1. gaseous W(tBu)Cl5⁻, doublet, anion of: (tert-butyl)pentachlorotungsten: ωB97X-D3(BJ) center–ligand internuclear distance R(W–C) 2.188 angstrom, distance from the W centre to the nearest ligand Cl atom 2.330 angstrom, longest W–Cl distance from the central atom to a ligand 2.380 angstrom, smallest ∠(C–W–Cl) 79 degrees, maximum bond angle θ(C-W-Cl) 159 degrees, smallest Cl–W–Cl bond angle 80 degrees
2. gaseous W(nPr)Cl5: PBE0-D3(BJ) W-L bond length (L bound through C) 2.174 angstrom, closest W-Cl separation between the central atom and its ligands 2.270 angstrom, maximum centre–ligand W–Cl bond distance 2.372 angstrom, IAO net atomic charge on the central tungsten atom 1.30 e, Bader partial charge on the W centre 2.39 e
3. gas-phase protolysis WH2Cp2 + HI → WH2CpI + CpH: ωB97X-D3(BJ) first reactant's reacting W–C bond length 2.22 angstrom, Mayer bond order of the reacting W-C bond in the first reactant 2.46, Hirshfeld partial charge on the W atom of the first reactant 0.17 e, H–I bond length (reacting bond, second reactant) 1.61 angstrom, Mayer bond order of the reacting H-I bond in the second reactant 0.99
4. the gas-phase ligand exchange WF6 + Al(C2H5)3 → W(C2H5)F5 + Al(C2H5)2F: ωB97X-D3(BJ) d(W–C) of the new bond in the first product 2.11 angstrom, W-C Mayer BO (bond formed, product 1) 1.07, W Hirshfeld charge (first product) 0.92 e, newly formed Al–F bond distance in product 2 1.67 angstrom, Mayer bond order of the new Al-F bond in the second product 1.06, q$_{Hirshfeld}$(Al) in product 2 0.63 e
5. gaseous W(iPr)Cl5, name: pentachloro(isopropyl)tungsten: ωB97X-D3(BJ) center–ligand internuclear distance R(W–C) 2.165 angstrom, distance from the W centre to the nearest ligand Cl atom 2.264 angstrom, longest W–Cl distance from the central atom to a ligand 2.345 angstrom, smallest ∠(C–W–Cl) 77 degrees, maximum bond angle θ(C-W-Cl) 153 degrees, smallest Cl–W–Cl bond angle 79 degrees
6. transition state of the gas-phase ligand exchange WH2Cp2 + Al(CH3)3 → WH2(CH3)Cp + Al(CH3)2Cp, on the singlet potential energy surface: ωB97X-D3(BJ) d(W–C) of the breaking bond 2.09 angstrom, Mayer bond order (MBO) of the W–C bond being broken 2.38, d(Al–C) of the breaking bond 2.42 angstrom, Mayer bond order (MBO) of the Al–C bond being broken 0.30, d(W–C) of the forming bond 2.26 angstrom, Mayer bond order of the incipient W···C bond 0.89
7. gaseous W(vinyl)F5: PBE0-D3(BJ) W-L bond length (L bound through C) 2.091 angstrom, closest W-F separation between the central atom and its ligands 1.844 angstrom, maximum centre–ligand W–F bond distance 1.862 angstrom, IAO net atomic charge on the central tungsten atom 2.33 e, Bader partial charge on the W centre 3.30 e
8. the transition state of the gas-phase protolysis WH2Cp2 + HI → WH2CpI + CpH, singlet path: ωB97X-D3(BJ) d(W–C) of the breaking bond 2.17 angstrom, Mayer bond order (MBO) of the W–C bond being broken 2.54, d(H–I) of the breaking bond 2.52 angstrom, Mayer bond order (MBO) of the H–I bond being broken 0.14, d(W–I) of the forming bond 3.79 angstrom, Mayer bond order of the incipient W···I bond 0.30